Computed values

Compound	Symmetry	Case	Theory	Result
BaLuAgS<sub>3</sub>	#63	(001) in-plane biaxial strain of +1%	DFT (PBEsol)	CBM effective mass 0.65 mₑ
RbAg2TlSe2	Pmma	-	B3PW91	computed band gap 1.39 eV